Computed values

## Ba2Ca2Mg3Cd (Fmmm, orthorhombic), superlattice period 1 + 1
r2SCAN+SOC results
density of states within about 0.4 eV of the Fermi level: 0.816 states/eV per atom

## Pd2AgZn (P4/mmm, tetragonal)
SOGGA11 results
energy of formation: -0.33 eV/atom

## CuCNS (P63mc, hexagonal)
r2SCAN-L results
hole mass (harmonic mean over directions): 0.838 m_e

## MoCr5Al2 (P-4m2)
GGA-PBEsol results
energy of formation: -0.07 eV/atom

## K2BrCl (P4/nmm), 2 + 2 superlattice
GW (G0W0@HSE06) results
calculated band gap: 7.66 eV

## Ti2PSe2, freestanding sheet, bilayer, 0° twist, Se atop Se
rVV10 results
density of states within about 0.2 eV of the Fermi level: 0.422 states/eV per atom
binding energy of the two layers: 0.353 J/m²

## Sb2S2Te, freestanding sheet, bilayer, 0° twist, S atop S
HSE06+D3 results
lattice constant a: 3.992 Å
mean distance to the nearest neighbour: 2.754 Å
height between the outermost atoms: 17.43 Å
spacing of the two layers' centres: 10.56 Å

## Cr3Fe3N2 (P312, trigonal), superlattice period 2 + 2
GGA-PBEsol results
energy of formation: -0.26 eV/atom